Computed values

DD-PBE0 on HSE06 geometries gives a Li dopant on a Zr site (Li_Zr) in m-zirconia (charge -2, spin 1/2, about C1 symmetry, nucleus: Zr with 7 O at 2.05 to 2.27 Å, 4.77 Å from the atom with the most spin) (remark: this charge is never the stable one; the isotropic part lacks core polarization) an axial ⁹¹Zr hyperfine coupling b (A∥ = a + 2b) of -0.71 MHz.

DD-PBE0 on HSE06 geometries gives a Ta dopant on a Hf site (Ta_Hf) in HZO (HfZrO₄) [Pc, No. 7] (polar orthorhombic phase, Hf and Zr in alternate (001) planes, charge 0, spin 1/2, about C1 symmetry, nucleus: Zr with 7 O at 2.04 to 2.26 Å, 3.92 Å from the atom with the most spin) (remark: hardly checked against measurements for such a metal; the isotropic part lacks core polarization) an axial ⁹¹Zr hyperfine coupling b (A∥ = a + 2b) of -0.77 MHz.

DD-PBE0 on HSE06 geometries predicts that a F dopant on an O site adjacent to a F dopant on an O site (F_O–F_O) in zirconium silicate (ZrSiO₄) [I4₁/amd, No. 141] (charge +1, spin 1/2, about C2 symmetry, nucleus: Zr with 6 O at 2.14 to 2.33 Å and 2 F at 2.32 Å, with the most spin) (remark: hardly checked against measurements for such a metal; this charge is never the stable one; the orbital term is left out, and may be large; the isotropic part lacks core polarization) has an axial ⁹¹Zr hyperfine coupling b (A∥ = a + 2b) of 27.2 MHz.